Calculated properties

| Compound | Space group | Method | Result |
|---|---|---|---|
| BIr<sub>2</sub>Rh<sub>4</sub>Zr<sub>2</sub> | I4/mmm, No. 139 | r²SCAN | DOS at the Fermi level 0.55 per eV per atom |
| Ag<sub>3</sub>AlPd<sub>12</sub> | P4/mmm, No. 123 | r²SCAN | bare conduction-electron plasma energy E<sub>p</sub> 5.43 eV; minimum unscreened ħω_p over polarizations 5.37 eV; plasmonic quality factor −ε<sub>1</sub>/ε<sub>2</sub> at 633 nm 0.63; α<sub>s</sub> (opaque sample) 30 %; T<sub>vis</sub> of a 10 nm film 26 %; width of the hyperbolic region 0.00 eV |
| Se<sub>3</sub>Zr | Cmcm, No. 63 | r2SCAN+rVV10 | energy above the hull (EAH) 6 meV per atom; E<sub>coh</sub> 4.76 eV per atom; calculated density 5.57 g cm⁻³ |
| KCmS<sub>2</sub> | R-3m, No. 166 | r2SCAN+rVV10 | formation energy per atom -2.08 eV per atom |